Ni₂BaAsP (I4mm), (100) face, 7.9-Å-thick slab by SevenNet-l3i5 (machine-learned potential) → surface energy γ 0.7 J m⁻²
niobium disulphide (P6₃/mmc), neutral Sᵢ, 24-atom simulation cell by r2SCAN (remark: doubtful) → mean density of states in a window of roughly ±0.4 eV centred on EF 0.407 states/eV per atom
platinum(IV) sulfide, neutral S_{Pt} in a sheet, 36-atom simulation cell by HSE06@PBE → ionization potential (IP) 6.0 eV
MgAgAs-type PbAuY, (110) face, 11.9-Å-thick slab by PBE → WF 3.6 eV
yttrium orthotantalate (I4̄m2) by PBE (remark: doubtful) → min. optical phonon freq. at Γ (imag. as negative) -38.74 cm^-1
wurtzite beryllium selenide, (112̄0) face, 14.6-Å-thick slab by PBE → mean nearest-neighbor separation 2.209 Å, distance between the top and bottom atomic planes of the slab 13.02 Å, shortest interatomic distance d_min 2.147 Å
Ni₂GeSi (P2₁/m), (001) face, 11.3-Å-thick slab by PBEsol → surface energy γ 1.6 J m⁻²
As4S3Se3, neutral S vacancy (site 2 of 3) in a sheet, 30-atom cell, from the pure elements by PBE+D3(BJ) → E_form 1.5 eV
PtRu₂ (Immm), (001) face, 8.2-Å-thick slab by PBEsol → mean density of states in a window of roughly ±0.2 eV centred on EF 1.602 states/eV per atom
SnPS₃ (R3̄), nanosheet, 1L by r²SCAN+rVV10 → ionization potential (IP) 5.9 eV
Al₄As₃P (P4̄3m) by revPBE+D3(BJ) → mean electronic dielectric constant ε∞ 8.791, directionally averaged long-wavelength refractive index 2.965, birefringence Δn (ne − no) 0.000
α-quartz silicon dioxide, (0001) face, 10.9-Å-thick slab by PBEsol+D3(BJ) (remark: doubtful: it includes the strain energy of another functional's geometry) → surface energy γ 2.5 J m⁻² [lab value: SiO2 (quartz, P3121): mean surface energy 0.78 J/m² (powder)]
BiSb₃Se₂Te₄ (Cm) by PBE+D3(BJ) → formation energy from the elements -0.2 eV/atom
wurtzite GaP (P63mc), (11-20) surface, 3.9 Å film by PBE → mean nearest-neighbor separation 2.305 Å, distance between the top and bottom atomic planes of the slab 2.288 Å, shortest interatomic distance d_min 2.305 Å
nickel monophosphide (Pbca), (010) face, 6.9-Å-thick slab by WC (remark: doubtful: it includes the strain energy of another functional's geometry) → surface energy γ 1.2 J m⁻²
MoSi2-type Hf2Cu (I4/mmm), under -0.8% of biaxial strain in the (001) plane by PBEsol → unit-cell edge length a 3.109 Å, unit cell dimension c 11.12 Å [lab value: unstrained Hf2Cu (MoSi2 type, I4/mmm): a = 3.17, c = 11.133 Å]
CoNiSi2 (Pmn21) by WC → mean density of states in a window of roughly ±0.2 eV centred on EF 0.345 states/eV per atom
Sn₂GeSiO₈ (C2/m), neutral Si_{Sn}, 36-atom simulation cell, with respect to the elemental phases by PBEsol → E_form -2.6 eV
Pt₂GeSi (Pmn2₁), (100) face, 7.3-Å-thick slab by PBEsol → WF 4.9 eV
hcp aluminium (P6₃/mmc), In_{Al}, 1-in-48 replacement by PBEsol → substitution energy E_sub 0.7 eV
Mo₃WO₁₂ (Cm), nanosheet, 2-layer stack by HSE06@PBE (remark: doubtful) → ionization potential (IP) 9.8 eV
Zn₃HgTe₃Se (Cm) by PET-MAD-S 1.6 (machine-learned potential) → shear modulus (VRH average) 21.05 GPa, E_VRH 54.92 GPa, max. Γ phonon freq. (computed cell) 195.3 cm^-1, mixing enthalpy with respect to Cm HgZn₃Se₄ and Cm HgZn₃Te₄ 12.74 meV per atom, ν_VRH 0.304, longitudinal wave speed cL in a polycrystal 3.472 km/s
InAlAsSb (P3m1), (11-20) surface, 13.0 Å film by r2SCAN → CBM depth below vacuum 4.0 eV
TaNb5N6 (Cm), Mo substituting for Nb (site 1 of 5), 1 in 15 by SevenNet-0 (machine-learned potential) → substitution energy E_sub 2.0 eV
GaAlFeF₉ (P3m1) by PBE+U (remark: doubtful: it includes the strain energy of another functional's geometry) → mixing enthalpy with respect to P3̄m1 FeAl₂F₉ and P3̄m1 FeGa₂F₉ 1.783 meV per atom
Sb₄P₃Cl₃ (Pm) by PBE+D3(BJ) → mean density of states in a window of roughly ±0.4 eV centred on EF 0.157 states/eV per atom
Ge₅Si₇ (Cm), neutral V_{Si} (site 6 of 7), Si-rich environment, 36 atoms per supercell by PET-OMat-S (machine-learned potential) → E_form 2.8 eV
TiNbInC (P-6m2) by LDA → mean density of states in a window of roughly ±0.4 eV centred on EF 0.377 states/eV per atom
Ga₄In₃Al₅As₁₂ (P1) by HSEsol (remark: doubtful: it includes the strain energy of another functional's geometry) → mixing enthalpy with respect to Cm In₂GaAs₃ and Cm Al₂GaAs₃ 2.128 meV per atom
CsLaZnTe3 (Cmcm) by optB86b-vdW → calculated E_gap 1.5 eV [lab value: band gap 2.12 eV (orthorhombic, approximate)]
Cd₂CaP₂ (P3̄m1), (112̄0) face, 8.6-Å-thick slab by PBE → surface energy γ 0.7 J m⁻²
MoCr₂S₆ (C2/m) by PBE+D3(BJ) → calculated E_gap 0.0 eV